First-principles data

Sc3Zr5N8 in R-3m by r²SCAN => shear modulus G 174 GPa, Young modulus 421 GPa
CrCuO4 in Cmcm, No. 63 by r²SCAN+U => shear modulus G 40 GPa, Young modulus 104 GPa
body-centered tetragonal NbO2 in I4_1/a, No. 88 by r²SCAN => shear modulus G 91 GPa, Young modulus 242 GPa [experiment: shear modulus = 97.19 GPa (tetragonal, 296 K, Hill average from single-crystal constants, ultrasonic pulse)]
La2GeTe4 in C2/m, No. 12 by r²SCAN+rVV10 => shear modulus G 14 GPa, Young modulus 38 GPa
CaSc2O4 in Cmcm by r²SCAN => shear modulus G 90 GPa, Young modulus 228 GPa
ordered CaSe0.75S0.25 in R3m, No. 160 by r²SCAN+rVV10 => shear modulus G 6 GPa, Young modulus 16 GPa
Ni25Ba6S27 in Pm-3m, No. 221 by r²SCAN => shear modulus G 21 GPa, Young modulus 57 GPa
Na2HgO2 in I4/mmm by r²SCAN+rVV10 => shear modulus G 25 GPa, Young modulus 66 GPa